Simulation summary

gaseous trimethoxy(phenyl)silane (SiPh(OMe)3), C atom (bonded to 3 H and O; one of 3 alike), isolated molecule by r2SCAN on r2SCAN+rVV10 geometries => Q_Bader of C (ground state) 0.56 e, q_Bader(C) with the core hole (hole charge included) -0.56 e, initial-state C 1s CLS range over like atoms (max − min) 0.09 eV
Mo(110), with half a layer of O in threefold hollows (2×1), C atom (bonded to O and Ru, and to 2 Mo of the surface) of intact adsorbed RuCpEt(CO)2, coverage 0.89 per nm² by r2SCAN on r2SCAN+rVV10 geometries => Q_Bader of C (ground state) 0.45 e, q_Bader(C) with the core hole (hole charge included) -0.23 e, adsorbate's uptake of Bader electrons in response to core ionisation (overstates the charge transfer) 0.95
Si3N4(0001) (β phase, NH2: 6.0 nm⁻², NH: 6.0 nm⁻²), C atom (in C4H11NSi; bonded to H, N and C) of the adsorbed product of the step N-SiH2(NEt2)* + H → N-SiH2(NEtCHMe)* + H2 (earlier: SiH2(NEt2)2 binds at N-H and loses NEt2 as HNEt2), at a coverage of 0.67/nm² by r2SCAN on r2SCAN+rVV10 geometries (remark: the product may have lower forms) => Q_Bader of C (ground state) 0.34 e, q_Bader(C) with the core hole (hole charge included) -0.63 e, on-site spin magnetic moment μ_s of C (ground state, no core hole) 0.40 Bohr magnetons, spin magnetic moment localised on the carbon site with the core-level vacancy present 0.28 Bohr magnetons, adsorbate's uptake of Bader electrons in response to core ionisation (overstates the charge transfer) 0.17
bare (0001)-oriented cobalt surface, C atom (bonded to O and Mo; one of 3 alike) of intact adsorbed Mo(CO)6, at a coverage of 1.19/nm² by r2SCAN on r2SCAN+rVV10 geometries (remark: at best metastable, as a reacted form is lower) => Q_Bader of C (ground state) 0.91 e, q_Bader(C) with the core hole (hole charge included) 0.25 e, on-site spin magnetic moment μ_s of C (ground state, no core hole) 0.00 Bohr magnetons, spin magnetic moment localised on the carbon site with the core-level vacancy present -0.19 Bohr magnetons, adsorbate's uptake of Bader electrons in response to core ionisation (overstates the charge transfer) 0.93, initial-state C 1s CLS range over like atoms (max − min) 0.10 eV
bare Ru(0001), C atom (bonded to 3 H and Pt) of intact adsorbed Pt(MeCp)Me3, coverage 0.99 per nm² by r2SCAN on r2SCAN+rVV10 geometries (remark: partly dissociated, with a bond stretched by over 18%; at best metastable, as a reacted form is lower) => Q_Bader of C (ground state) -0.07 e
bare Si(100) slab with p(2×2) dimer buckling, C atom (bonded to H, 2 C and Pt) of intact adsorbed Pt(MeCp)Me3, at a coverage of 0.85/nm² by r2SCAN on r2SCAN+rVV10 geometries (remark: partly dissociated, with a bond stretched by over 18%; at best metastable, as a reacted form is lower) => Q_Bader of C (ground state) -0.14 e
4H-silicon carbide, Mg_Si–H_i center, 4H polytype, -1 charge state, Si site with 4 C neighbors at 1.88–1.89 Å by r2SCAN => C Bader charge (one atom, 1.8 Å from the defect center) -2.04 e, C Bader charge (one atom, 2.0 Å from the defect center) -2.74 e, average Bader charge of 2 C atoms 2.4 Å from the defect center -2.77 e, average Bader charge of 2 Si atoms 2.8 Å from the defect center 2.74 e, Si Bader charge (one atom, 2.9 Å from the defect center) 2.75 e, Si Bader charge (one atom, 3.0 Å from the defect center) 2.73 e
SiO2(101) (α-cristobalite, single SiOH: 4.9 nm⁻²), C atom (in C12H29HfN3; bonded to H, N and C) of the adsorbed product of the step O-Hf(NEt2)3* + H → O-Hf(NEt2)2(NEtCHMe)* + H2 (earlier: Hf(NEt2)4 binds at O-H and loses NEt2 as HNEt2), at a coverage of 0.61/nm² by r2SCAN on r2SCAN+rVV10 geometries (remark: the product may have lower forms) => Q_Bader of C (ground state) 0.32 e, q_Bader(C) with the core hole (hole charge included) -0.69 e, on-site spin magnetic moment μ_s of C (ground state, no core hole) 0.31 Bohr magnetons, spin magnetic moment localised on the carbon site with the core-level vacancy present 0.22 Bohr magnetons, adsorbate's uptake of Bader electrons in response to core ionisation (overstates the charge transfer) 0.15
clean (100) surface of TiN, C atom (bonded to 3 H and Pt; one of 3 alike) of intact adsorbed Pt(MeCp)Me3, at a coverage of 0.86/nm² by r2SCAN on r2SCAN+rVV10 geometries (remark: partly dissociated, with a bond stretched by over 18%) => Q_Bader of C (ground state) -0.16 e, q_Bader(C) with the core hole (hole charge included) -1.04 e, adsorbate's uptake of Bader electrons in response to core ionisation (overstates the charge transfer) 0.46, initial-state C 1s CLS range over like atoms (max − min) 0.46 eV
amorphous HfO2 surface with OH at an areal density of 6.7 nm⁻², C atom (in C5HF6O2; bonded to 3 F and C; one of 2 alike) of reacted hexafluoroacetylacetone (enol) (split into C5HF6O2 (on Hf) and H (on O)), at a coverage of 0.84/nm² by r2SCAN on r2SCAN+rVV10 geometries (remark: one small patch, and a learned potential made the glass; other products may be lower) => Q_Bader of C (ground state) 1.84 e, q_Bader(C) with the core hole (hole charge included) 0.91 e, adsorbate's uptake of Bader electrons in response to core ionisation (overstates the charge transfer) 0.10, initial-state C 1s CLS range over like atoms (max − min) 0.32 eV
Al2O3 (amorphous, 7.2 surface F per nm²), C atom (bonded to H, O and 2 C) of intact adsorbed iPrOH, at a coverage of 0.90/nm² by r2SCAN on r2SCAN+rVV10 geometries (remark: one small patch, and a learned potential made the glass; the surface is metastable, as it has a lower form) => Q_Bader of C (ground state) 0.40 e, q_Bader(C) with the core hole (hole charge included) -0.61 e, adsorbate's uptake of Bader electrons in response to core ionisation (overstates the charge transfer) 0.08
platinum (Fm-3m), C bound to a monovacancy, C in 5-fold Pt coordination by r2SCAN (remark: run without spin, though r2SCAN would give the crystal moments) => Bader charge on C -0.28 e, C Bader volume 7.2 Å^3
additional C atom in a-Ta4N5, in one cell, at the most stable site, with nearby atoms Ta 2.10, Ta 2.15, Ta 2.19, Ta 2.22, Ta 2.26 Å away by r2SCAN (remark: a learned potential made the glass) => Bader charge on C -1.64 e, estimated carbon partial volume v_C 5.3 Å^3, largest single-atom displacement in the host matrix (species: Ta) 1.37 Å
bare (111)-oriented rhodium surface, C atom (in C6H14NSi; bonded to H, N and 2 C; one of 2 alike) of reacted SiH3(NiPr2) (split into C6H14NSi (on Rh) and 3 × H (on Rh)), at a coverage of 1.01/nm² by r2SCAN on r2SCAN+rVV10 geometries (remark: other products may be lower; the hole is probably overscreened in this small cell; a charge-transfer final state, so the main line may lie higher) => q_Bader(C) with the core hole (hole charge included) -0.71 e, adsorbate's uptake of Bader electrons in response to core ionisation (overstates the charge transfer) 0.55
bare C54-TiSi2(001), C atom (bonded to 3 H and N; one of 8 alike) of intact adsorbed Hf(NMe2)4, coverage 0.64 per nm² by r2SCAN on r2SCAN+rVV10 geometries (remark: the thin slab distorts; the surface is metastable, as it has a lower form) => Q_Bader of C (ground state) 0.33 e, q_Bader(C) with the core hole (hole charge included) -0.79 e, adsorbate's uptake of Bader electrons in response to core ionisation (overstates the charge transfer) 0.47, initial-state C 1s CLS range over like atoms (max − min) 0.33 eV
bare (111)-oriented iridium surface, C atom (in C9H17N2Zr; bonded to H, 2 C and Zr; one of 5 alike) of reacted ZrCp(NMe2)3 (split into C9H17N2Zr (on Ir) and C2H6N (on Ir)), at a coverage of 0.98/nm² by r2SCAN on r2SCAN+rVV10 geometries (remark: other products may be lower; a charge-transfer final state, so the main line may lie higher) => q_Bader(C) with the core hole (hole charge included) -1.31 e, adsorbate's uptake of Bader electrons in response to core ionisation (overstates the charge transfer) 0.81